Computed values

zirconium cobalt sulfide Zr2CoS4 (space group Cm)
functional: GGA-PBEsol
average DOS within approximately ±0.4 eV of the Fermi level: 0.454 states/eV per atom
spin polarisation near the Fermi level: -27.61 %
largest on-site spin moment: 0.563 μB

(010) Bi2InS4I surface (space group C2/m), t_film = 3.9 Å
functional: r2SCAN meta-GGA
ionisation energy: 6.57 eV

chalcopyrite AgInTe2, point defect Hf_In, 1 in every 8 substituted
functional: r2SCAN meta-GGA
calculated maximum bandgap in the neighbourhood of the Fermi energy: 0.769 eV
calculated E_gap (HOMO-LUMO): 0.000 eV
measured: undoped AgInTe2 (chalcopyrite, I-42d): band gap = 0.97 eV (300 K)

Ta2NbWC2 (space group P3m1), (11-20) surface, 9.3 Å film
functional: HSE06 hybrid DFT
calculated energy band gap: 0.00 eV

Ge2TiSiO8 (space group Pmmm)
functional: SCAN+rVV10
remark: doubtful: it includes the strain energy of another functional's geometry
formation energy: -2.54 eV atom⁻¹

nickel germanide Ni8Ge (space group I4/mmm), point defect Fe_Ni (next to 1 Ge and 11 Ni), 1 in every 24 substituted
functional: r2SCAN meta-GGA
average DOS within approximately ±0.4 eV of the Fermi level: 0.992 states/eV per atom
spin polarisation near the Fermi level: -56.88 %
net spin magnetisation per cell: 14.08 μB
largest on-site spin moment: 3.100 μB

barium cadmium sulfide Ba2CdS3 (space group Pnma), point defect P_S (site 1 of 3), 1 in every 24 substituted
functional: GGA-PBEsol
net spin magnetisation per cell: 1 μB
largest on-site spin moment: 0.435 μB

strontium calcium manganese oxide SrCaMnO4 (space group I4mm), point defect Ca_Mn⁰, 28-atom simulation cell, with respect to the elemental phases
functional: GGA-PBEsol
formation energy: 2.98 eV

intermetallic Rh3Ni (space group Pm-3m), point defect Ag_Ni, 1 in every 8 substituted
functional: r2SCAN meta-GGA
lattice constant a: 3.762 Å
mean dopant-site bond length (CN = 12): 2.718 Å
volumetric strain based on volume per atom: 1.448 %

Zr4Ni8AlGaSb2 (space group C2/m)
functional: r2SCAN meta-GGA
calculated energy band gap: 0.00 eV

calcium iridium gallium silicide Ca2Ir2GaSi (space group P4mm), point defect Si_Ga⁰, cell size N_atoms = 24
functional: r2SCAN meta-GGA
average DOS within approximately ±0.4 eV of the Fermi level: 0.398 states/eV per atom

intermetallic Mg4PdAl (space group I422)
functional: r²SCAN+rVV10
average DOS within approximately ±0.2 eV of the Fermi level: 0.302 states/eV per atom

NiSe2 (space group P-3m1), sheet, 2 layers
functional: HISS
calculated energy band gap: 0.00 eV

AgAuInBSe4 (space group I-4)
functional: PET-OMat-S (machine-learned potential)
remark: doubtful: the cell and its end members may not have kept one structure
alloy formation enthalpy from the I-4 parent compounds Ag2InBSe4 and Au2InBSe4: -1.728 meV atom⁻¹

titanium vanadium carbide Ti2V3C4 (space group C2/m), (001) slab, t_film = 12.7 Å
functional: GGA-PBEsol
average DOS within approximately ±0.2 eV of the Fermi level: 0.602 states/eV per atom

Sn2PtS6 (space group R-3)
functional: r²SCAN+rVV10
directional harmonic mean hole mass ⟨1/m_h*⟩⁻¹: 0.848 mₑ